First-principles data

DFT-LDA predicts that o-HfO₂ (Pca21) with 12.5 cation % Al filled layer by layer into adjacent cation planes stacked along [001] and compensating vacancies at 3.12% of the O positions (Hf₂₈Al₄O₆₂ cell at zero stress, coherent polarization reversal in which polar layers become spacers and vice versa) (remark: the same calculation in r2SCAN+rVV10 missed its lab check; real films switch at far lower fields) has an Ec,int from the path's maximum slope, forward direction of 9.1 MV/cm and an intrinsic switching field from the maximum slope of the energy path, backward of 4.3 MV/cm. r2SCAN meta-GGA predicts that zirconium-doped wurtzite GaN (6.25% of the cation sites) with 2.08% compensating cation vacancies (zero stress, one Ga₄₄Zr₃N₄₈ SQS supercell, coherent switching path through the planar layered-hexagonal structure) (remark: the same calculation in r2SCAN+rVV10 missed its lab check; real films switch at far lower fields) has an Ec,int from the path's maximum slope, forward direction of 31.4 MV/cm and an intrinsic switching field from the maximum slope of the energy path, backward of 31.2 MV/cm. DFT-LDA gives wz-GaN with a cation-site Sc concentration of 8.33% ((0001) epitaxial film, biaxial strain of +2%, alloy modelled by one Ga₄₄Sc₄N₄₈ SQS, spatially uniform P reversal passing through hexagonal BN-like layers) (remark: the same calculation in r2SCAN+rVV10 missed its lab check; real films switch at far lower fields) an Ec,int from the path's maximum slope, forward direction of 33.1 MV/cm and an intrinsic switching field from the maximum slope of the energy path, backward of 33.1 MV/cm. DFT (PBEsol) gives polar orthorhombic (Pca21) Hf₀.₅Zr₀.₅O₂ with Ga on 6.25% of the cation sites and compensating vacancies on 1.56% of the O sites ((001) epitaxial film, biaxial strain of +2%, alloy modelled by one Hf₁₅Zr₁₅Ga₂O₆₃ SQS, spatially uniform switching by oxygen transit through the metal planes, via Pbcm) (remark: the same calculation in r2SCAN+rVV10 missed its lab check; real films switch at far lower fields) an Ec,int from the path's maximum slope, forward direction of 17.3 MV/cm and an intrinsic switching field from the maximum slope of the energy path, backward of 15.8 MV/cm. DFT (PBEsol) gives orthorhombic Pca2_1 Hf₀.₅Zr₀.₅O₂ doped with Ge on 3.12% of the cation sites, with uncompensated vacancies on 3.12% of the O sites (no applied stress, one quasirandom Zr₁₆Hf₁₅GeO₆₂ supercell, single-domain homogeneous reversal, Pbcm-mediated, O crossing from one side of the cation planes to the other) (remark: the same calculation in r2SCAN+rVV10 missed its lab check; real films switch at far lower fields) an Ec,int from the path's maximum slope, forward direction of 14.2 MV/cm and an intrinsic switching field from the maximum slope of the energy path, backward of 14.6 MV/cm. DFT-LDA predicts that wz-GaN with a cation-site Sc concentration of 41.7% ((0001) epitaxial film, biaxial strain of +3%, alloy modelled by one Ga₂₈Sc₂₀N₄₈ SQS, spatially uniform P reversal passing through hexagonal BN-like layers) (remark: the same calculation in r2SCAN+rVV10 missed its lab check; real films switch at far lower fields) has an Ec,int from the path's maximum slope, forward direction of 11.1 MV/cm and an intrinsic switching field from the maximum slope of the energy path, backward of 11.3 MV/cm. DFT (PBEsol) gives polar orthorhombic (Pca21) Hf₀.₅Zr₀.₅O₂ with Dy on 12.5% of the cation sites and compensating vacancies on 3.12% of the O sites (no applied stress, one quasirandom Hf₁₄Zr₁₄Dy₄O₆₂ supercell, single-domain homogeneous reversal, Pbcm-mediated, O crossing from one side of the cation planes to the other) (remark: the same calculation in r2SCAN+rVV10 missed its lab check; real films switch at far lower fields) an Ec,int from the path's maximum slope, forward direction of 21.8 MV/cm and an intrinsic switching field from the maximum slope of the energy path, backward of 28.4 MV/cm. r2SCAN meta-GGA gives polar orthorhombic (Pca21) HfO₂ with In on 12.5% of the cation sites and compensating vacancies on 3.12% of the O sites (no applied stress, one quasirandom Hf₂₈In₄O₆₂ supercell, single-domain homogeneous reversal, Pbcm-mediated, O crossing from one side of the cation planes to the other) (remark: the same calculation in r2SCAN+rVV10 missed its lab check; real films switch at far lower fields) an Ec,int from the path's maximum slope, forward direction of 17.6 MV/cm and an intrinsic switching field from the maximum slope of the energy path, backward of 17.9 MV/cm. DFT (PBEsol) gives wurtzite GaN with Be on 12.5% of the cation sites and compensating vacancies on 4.17% of the N sites (stress-free, one quasi-random Ga42Be6N46 cell, uniform polarization reversal through the layered hexagonal structure) (remark: the same calculation in r2SCAN+rVV10 missed its lab check; real films switch at far lower fields) an Ec,int from the path's maximum slope, forward direction of 41.7 MV/cm and an intrinsic switching field from the maximum slope of the energy path, backward of 38.6 MV/cm. r²SCAN+rVV10 gives polar orthorhombic (Pca21) Hf₀.₅Zr₀.₅O₂ with Y on 6.25% of the cation sites and compensating vacancies on 1.56% of the O sites ((001) epitaxial film, biaxial strain of -3%, alloy modelled by one Hf₁₅Zr₁₅Y₂O₆₃ SQS, spatially uniform switching by oxygen transit through the metal planes, via Pbcm) (remark: this method missed its lab check; real films switch at far lower fields) an Ec,int from the path's maximum slope, forward direction of 18.0 MV/cm and an intrinsic switching field from the maximum slope of the energy path, backward of 15.9 MV/cm. r2SCAN meta-GGA predicts that o-HfO₂:Zr (Pca2₁, 75% of cations) with the dopants filling successive neighbouring cation planes stacked along [100] (Zr₂₄Hf₈O₆₄ cell at zero stress, coherent polarization reversal in which polar layers become spacers and vice versa) (remark: the same calculation in r2SCAN+rVV10 missed its lab check; another path to the same state is lower; real films switch at far lower fields) has an Ec,int from the path's maximum slope, forward direction of 13.8 MV/cm and an intrinsic switching field from the maximum slope of the energy path, backward of 14.1 MV/cm. DFT (PBEsol) gives polar orthorhombic (Pca21) HfO₂ with Al on 12.5% of the cation sites and Ta on 12.5% of the cation sites (zero stress, single Hf₂₄Al₄Ta₄O₆₄ SQS cell, homogeneous polarization switching with polar and spacer layers interchanged) (remark: the same calculation in r2SCAN+rVV10 missed its lab check; real films switch at far lower fields) an Ec,int from the path's maximum slope, forward direction of 10.3 MV/cm and an intrinsic switching field from the maximum slope of the energy path, backward of 8.3 MV/cm. r2SCAN meta-GGA predicts that polar orthorhombic (Pca21) ZrO2 with Sn on 18.8% of the cation sites (stress-free, one quasi-random Zr26Sn6O64 cell, uniform polarization reversal with oxygen crossing the cation planes, through Pbcm) (remark: the same calculation in r2SCAN+rVV10 missed its lab check; real films switch at far lower fields) has an Ec,int from the path's maximum slope, forward direction of 13.8 MV/cm and an intrinsic switching field from the maximum slope of the energy path, backward of 13.7 MV/cm. DFT-LDA predicts that wz-GaN with a cation-site Gd concentration of 8.33% ((0001) epitaxial film, biaxial strain of +1%, alloy modelled by one Ga₄₄Gd₄N₄₈ SQS, spatially uniform P reversal passing through hexagonal BN-like layers) (remark: the same calculation in r2SCAN+rVV10 missed its lab check; real films switch at far lower fields) has an Ec,int from the path's maximum slope, forward direction of 38.5 MV/cm and an intrinsic switching field from the maximum slope of the energy path, backward of 38.5 MV/cm. DFT-LDA predicts that ferroelectric orthorhombic (Pca2_1) Hf₀.₅Zr₀.₅O₂ with 1.56% uncompensated oxygen vacancies (per O site) (zero stress, single Hf₁₆Zr₁₆O₆₃ SQS cell, homogeneous polarization switching with polar and spacer layers interchanged) (remark: the same calculation in r2SCAN+rVV10 missed its lab check; real films switch at far lower fields) has an Ec,int from the path's maximum slope, forward direction of 14.5 MV/cm and an intrinsic switching field from the maximum slope of the energy path, backward of 12.3 MV/cm. DFT (PBEsol) gives polar orthorhombic (Pca21) Hf₀.₅Zr₀.₅O₂ with Ca on 3.12% of the cation sites and compensating vacancies on 1.56% of the O sites ((001) epitaxial film, biaxial strain of -2%, alloy modelled by one Zr₁₆Hf₁₅CaO₆₃ SQS, spatially uniform switching by oxygen transit through the metal planes, via Pbcm) (remark: the same calculation in r2SCAN+rVV10 missed its lab check; real films switch at far lower fields) an Ec,int from the path's maximum slope, forward direction of 19.5 MV/cm and an intrinsic switching field from the maximum slope of the energy path, backward of 20.3 MV/cm. DFT-LDA predicts that wz-AlN with a cation-site Sc concentration of 37.5% (zero stress, one Al₃₀Sc₁₈N₄₈ SQS supercell, coherent switching path through the planar layered-hexagonal structure) (remark: the same calculation in r2SCAN+rVV10 missed its lab check; probably an upper bound; real films switch at far lower fields) has an Ec,int from the path's maximum slope, forward direction of 5.7 MV/cm and an intrinsic switching field from the maximum slope of the energy path, backward of 5.8 MV/cm. r2SCAN meta-GGA gives polar orthorhombic (Pca21) ZrO2 with Mg on 3.12% of the cation sites and compensating vacancies on 1.56% of the O sites ((111) film at +1% biaxial strain, one quasi-random Zr31MgO63 cell, uniform polarization reversal with oxygen crossing the cation planes, through Pbcm) (remark: the same calculation in r2SCAN+rVV10 missed its lab check; real films switch at far lower fields) an Ec,int from the path's maximum slope, forward direction of 15.3 MV/cm and an intrinsic switching field from the maximum slope of the energy path, backward of 14.4 MV/cm. r²SCAN+rVV10 predicts that wz-AlN with a cation-site B concentration of 16.7% ((0001) epitaxial film, biaxial strain of +1%, alloy modelled by one Al₄₀B₈N₄₈ SQS, spatially uniform P reversal passing through hexagonal BN-like layers) (remark: this method missed its lab check; real films switch at far lower fields) has an Ec,int from the path's maximum slope, forward direction of 35.0 MV/cm and an intrinsic switching field from the maximum slope of the energy path, backward of 34.5 MV/cm. r²SCAN+rVV10 gives polar orthorhombic (Pca21) HfO₂ with Co on 3.12% of the cation sites and compensating vacancies on 1.56% of the O sites (no applied stress, one quasirandom Hf₃₁CoO₆₃ supercell, single-domain homogeneous reversal, Pbcm-mediated, O crossing from one side of the cation planes to the other) (remark: this method missed its lab check; real films switch at far lower fields) an Ec,int from the path's maximum slope, forward direction of 17.1 MV/cm and an intrinsic switching field from the maximum slope of the energy path, backward of 17.1 MV/cm. DFT (PBEsol) gives wz-Ga₀.₇₅Sc₀.₂₅N with a cation-site La concentration of 12.5% (zero stress, one Ga₃₀Sc₁₂La₆N₄₈ SQS supercell, coherent switching path through the planar layered-hexagonal structure) (remark: the same calculation in r2SCAN+rVV10 missed its lab check; real films switch at far lower fields) an Ec,int from the path's maximum slope, forward direction of 19.0 MV/cm and an intrinsic switching field from the maximum slope of the energy path, backward of 20.3 MV/cm. DFT-LDA gives ferroelectric orthorhombic (Pca2_1) ZrO₂ with 3.12% uncompensated oxygen vacancies (per O site) (σ = 0, Zr₃₂O₆₂ cell, uniform +P → tetragonal → −P switching) (remark: the same calculation in r2SCAN+rVV10 missed its lab check; real films switch at far lower fields) an Ec,int from the path's maximum slope, forward direction of 11.7 MV/cm and an intrinsic switching field from the maximum slope of the energy path, backward of 11.7 MV/cm. DFT (PBEsol) gives wz-Al₀.₇₅Sc₀.₂₅N with a cation-site Lu concentration of 2.08% (zero stress, one Al₃₅Sc₁₂LuN₄₈ SQS supercell, coherent switching path through the planar layered-hexagonal structure) (remark: the same calculation in r2SCAN+rVV10 missed its lab check; real films switch at far lower fields) an Ec,int from the path's maximum slope, forward direction of 13.3 MV/cm and an intrinsic switching field from the maximum slope of the energy path, backward of 12.7 MV/cm. DFT (PBEsol) gives polar orthorhombic (Pca21) Hf0.5Zr0.5O2 with Sc on 6.25% of the cation sites and compensating vacancies on 1.56% of the O sites ((111) film at 0% biaxial strain, one quasi-random Hf15Zr15Sc2O63 cell, uniform polarization reversal through the tetragonal structure) (remark: the same calculation in r2SCAN+rVV10 missed its lab check; real films switch at far lower fields) an Ec,int from the path's maximum slope, forward direction of 11.4 MV/cm and an intrinsic switching field from the maximum slope of the energy path, backward of 10.8 MV/cm. r2SCAN meta-GGA predicts that polar orthorhombic (Pca21) Hf₀.₅Zr₀.₅O₂ with Lu on 6.25% of the cation sites and Ta on 6.25% of the cation sites (σ = 0, Hf₁₄Zr₁₄Lu₂Ta₂O₆₄ SQS (one configuration), homogeneous P reversal through P4_2/nmc) (remark: the same calculation in r2SCAN+rVV10 missed its lab check; real films switch at far lower fields) has an Ec,int from the path's maximum slope, forward direction of 14.6 MV/cm and an intrinsic switching field from the maximum slope of the energy path, backward of 12.6 MV/cm. DFT-LDA gives polar orthorhombic (Pca21) Hf0.5Zr0.5O2 with Gd on 6.25% of the cation sites and compensating vacancies on 1.56% of the O sites ((111) film at -1% biaxial strain, one quasi-random Hf15Zr15Gd2O63 cell, uniform polarization reversal with the polar and spacer layers swapping roles) (remark: the same calculation in r2SCAN+rVV10 missed its lab check; real films switch at far lower fields) an Ec,int from the path's maximum slope, forward direction of 9.4 MV/cm and an intrinsic switching field from the maximum slope of the energy path, backward of 6.9 MV/cm. r2SCAN meta-GGA gives polar orthorhombic (Pca21) Hf0.5Zr0.5O2 with Ce on 6.25% of the cation sites ((001) film at -1% biaxial strain, one quasi-random Hf15Zr15Ce2O64 cell, uniform polarization reversal through the tetragonal structure) (remark: the same calculation in r2SCAN+rVV10 missed its lab check; real films switch at far lower fields) an Ec,int from the path's maximum slope, forward direction of 12.3 MV/cm and an intrinsic switching field from the maximum slope of the energy path, backward of 11.8 MV/cm. DFT (PBEsol) gives polar orthorhombic (Pca21) ZrO₂ with Ce on 6.25% of the cation sites ((001) epitaxial film, biaxial strain of -3%, alloy modelled by one Zr₃₀Ce₂O₆₄ SQS, spatially uniform switching by oxygen transit through the metal planes, via Pbcm) (remark: the same calculation in r2SCAN+rVV10 missed its lab check; real films switch at far lower fields) an Ec,int from the path's maximum slope, forward direction of 15.2 MV/cm and an intrinsic switching field from the maximum slope of the energy path, backward of 15.1 MV/cm. r²SCAN+rVV10 gives orthorhombic Pca2_1 Hf₀.₅Zr₀.₅O₂ doped with Sn on 6.25% of the cation sites, with uncompensated vacancies on 1.56% of the O sites (zero stress, single Hf₁₅Zr₁₅Sn₂O₆₃ SQS cell, homogeneous polarization switching with polar and spacer layers interchanged) (remark: this method missed its lab check; another path to the same state is lower; real films switch at far lower fields) an Ec,int from the path's maximum slope, forward direction of 14.0 MV/cm and an intrinsic switching field from the maximum slope of the energy path, backward of 12.3 MV/cm. DFT (PBEsol) predicts that polar orthorhombic (Pca21) HfO₂ with Bi on 6.25% of the cation sites and compensating vacancies on 1.56% of the O sites (no applied stress, one quasirandom Hf₃₀Bi₂O₆₃ supercell, single-domain homogeneous reversal, Pbcm-mediated, O crossing from one side of the cation planes to the other) (remark: the same calculation in r2SCAN+rVV10 missed its lab check; real films switch at far lower fields) has an Ec,int from the path's maximum slope, forward direction of 19.1 MV/cm and an intrinsic switching field from the maximum slope of the energy path, backward of 16.8 MV/cm. r2SCAN meta-GGA predicts that polar orthorhombic (Pca21) ZrO₂ with Gd on 6.25% of the cation sites and compensating vacancies on 1.56% of the O sites ((001) epitaxial film, biaxial strain of -2%, alloy modelled by one Zr₃₀Gd₂O₆₃ SQS, spatially uniform switching by oxygen transit through the metal planes, via Pbcm) (remark: the same calculation in r2SCAN+rVV10 missed its lab check; real films switch at far lower fields) has an Ec,int from the path's maximum slope, forward direction of 16.3 MV/cm and an intrinsic switching field from the maximum slope of the energy path, backward of 14.5 MV/cm. r²SCAN+rVV10 gives Pca2₁ Hf₀.₅Zr₀.₅O₂ (+3% biaxially strained (111) film, disorder represented by a single Hf₁₆Zr₁₆O₆₄ SQS, concerted polarization flip, polar and spacer layers exchanging roles) (remark: this method missed its lab check; another path to the same state is lower; real films switch at far lower fields) an Ec,int from the path's maximum slope, forward direction of 12.0 MV/cm and an intrinsic switching field from the maximum slope of the energy path, backward of 11.9 MV/cm.